Relaxed structures from a DFT study of Be on Si's site next to vanadium (V, which isn't a vacancy) on Si's site in SiC (P63mc); 4H polytype, on the hexagonal site of Si and the quasi-cubic site of Si

They can include metastable forms, forms that only their symmetry keeps from distorting, and reference structures, such as a clean host or a free molecule. Many lattices were held, and may come from another functional. Learned potentials proposed many of the starting structures, and made any amorphous part.

A supercell with the defect (1 Be, 80 C, 78 Si and 1 V atoms, net moment 1 μB), relaxed in HSE06:
160
Lattice="-6.1558 10.6622 0 7.6948 -2.6655 -10.0772 -12.3116 -5.3311 0" pbc="T T T"
Si -0.02 -5.339 -10.073
Si 1.537 -2.639 -10.068
Si 0.003 0.002 -10.076
Si 0.013 5.322 -10.075
C -6.154 -5.329 -8.188
C -3.079 -5.329 -8.187
C -7.693 -2.665 -8.189
C -4.616 -2.665 -8.19
C -1.539 -2.665 -8.189
C 1.537 -2.66 -8.186
C 4.621 -2.656 -8.189
C -9.23 0 -8.188
C -6.155 -0.001 -8.189
C -3.077 -0.001 -8.189
C 0.002 0.001 -8.187
C 3.079 0.002 -8.187
C -10.771 2.666 -8.187
C -7.695 2.666 -8.189
C -4.619 2.663 -8.193
C -1.533 2.664 -8.191
C 1.542 2.666 -8.188
C -6.161 5.333 -8.19
C -3.074 5.334 -8.201
C 0.012 5.33 -8.184
Si -4.618 -6.219 -7.557
Si -6.154 -3.552 -7.555
Si -3.079 -3.552 -7.55
Si -0.004 -3.551 -7.553
Si -7.694 -0.89 -7.557
Si -4.618 -0.892 -7.557
Si -1.538 -0.891 -7.556
Si 1.539 -0.883 -7.553
Si 4.619 -0.883 -7.555
Si -9.234 1.776 -7.558
Si -6.159 1.773 -7.558
Si -3.077 1.776 -7.566
Si 0.005 1.775 -7.555
Si 3.08 1.778 -7.557
Si -7.7 4.442 -7.556
Si -4.627 4.438 -7.569
Si -1.523 4.439 -7.568
Si 1.546 4.441 -7.554
Si -3.074 7.125 -7.566
Si 0.002 7.109 -7.559
C -7.697 -6.219 -5.661
C -9.235 -3.554 -5.662
C -6.155 -3.553 -5.664
C -3.08 -3.552 -5.659
C -10.771 -0.89 -5.66
C -7.695 -0.889 -5.662
C -4.62 -0.892 -5.664
C -1.538 -0.892 -5.664
C 1.538 -0.887 -5.661
C -12.313 1.777 -5.664
C -9.235 1.777 -5.662
C -6.158 1.777 -5.664
C -3.079 1.782 -5.673
C 0 1.776 -5.662
C -10.774 4.443 -5.662
C -7.696 4.442 -5.663
C -4.617 4.443 -5.673
C -1.54 4.442 -5.67
C -6.16 7.111 -5.664
C -3.079 7.108 -5.669
Si -3.077 -0.01 -5.057
Si -6.157 -5.327 -5.041
Si -7.692 -2.667 -5.04
Si -4.611 -2.665 -5.009
Si -1.548 -2.662 -5.005
Si -9.232 0 -5.039
Si -6.153 0 -5.043
Si -0.003 -0.001 -5.036
Si 3.077 0.001 -5.038
Si -10.773 2.668 -5.04
Si -7.695 2.667 -5.04
Si -4.617 2.665 -5.046
Si -1.538 2.664 -5.043
Si 1.54 2.665 -5.037
Si -9.233 5.336 -5.041
Si -6.158 5.337 -5.043
Si -3.078 5.332 -5.047
Si 0.001 5.332 -5.043
Si -4.622 7.997 -5.038
Si -1.539 7.998 -5.042
C -12.312 0 -3.152
C -6.163 0 -3.152
C -3.076 0.139 -3.2
C -13.851 2.663 -3.151
C -7.697 2.665 -3.15
C -4.619 2.671 -3.154
C -1.536 2.67 -3.152
C -9.232 5.332 -3.151
C -6.155 5.332 -3.154
C -3.078 5.329 -3.155
C -9.233 -5.332 -3.149
C -10.774 -2.667 -3.148
C -7.702 -2.664 -3.147
C -4.63 -2.667 -3.141
C -9.236 -0.001 -3.148
C 0.006 -0.003 -3.148
C -10.773 2.665 -3.15
C -12.315 5.325 -3.149
C -7.696 8.009 -3.143
C -4.615 7.999 -3.149
Si -6.141 -1.784 -2.55
Si -10.771 6.233 -2.555
Si -10.771 -4.446 -2.52
Si -7.694 -4.442 -2.525
Be -3.095 -1.997 -2.467
Si -12.308 -1.776 -2.52
Si -9.235 -1.778 -2.521
Si -13.851 0.887 -2.523
Si -10.773 0.889 -2.522
Si -7.698 0.888 -2.522
Si -4.635 0.881 -2.511
Si -1.519 0.883 -2.511
Si -15.391 3.552 -2.523
Si -12.312 3.552 -2.523
Si -9.234 3.558 -2.524
Si -6.163 3.558 -2.52
Si -3.076 3.553 -2.522
Si -7.7 6.247 -2.528
Si -4.616 6.223 -2.525
Si -6.181 8.874 -2.524
C -10.773 -4.443 -0.622
C -12.311 -1.778 -0.624
C -9.24 -1.777 -0.624
C -6.202 -1.739 -0.639
C -13.849 0.887 -0.626
C -10.773 0.887 -0.625
C -7.7 0.894 -0.624
C -4.619 0.896 -0.622
C -1.535 0.888 -0.621
C -12.313 3.549 -0.626
C -9.231 3.547 -0.626
C -15.387 3.553 -0.624
C -6.154 3.554 -0.624
C -3.075 3.555 -0.625
C -13.851 6.219 -0.626
C -10.761 6.162 -0.643
C -7.685 6.216 -0.626
C -4.612 6.219 -0.626
C -9.209 8.894 -0.588
C -6.151 8.884 -0.622
V -10.757 8.007 -0.092
Si -10.778 -2.668 0.001
Si -12.312 -0.001 -0.001
Si -9.238 -0.001 0
Si -3.08 0.007 -0.003
Si -13.854 2.661 -0.002
Si -10.773 2.662 -0.002
Si -4.615 2.672 0
Si -1.539 2.665 0
Si -15.394 5.327 -0.002
Si -12.327 5.319 0.001
Si -9.207 5.319 0.001
Si -6.149 5.33 -0.003
Si -3.076 5.331 -0.002
Si -4.616 7.995 -0.003
Si -6.155 10.657 0
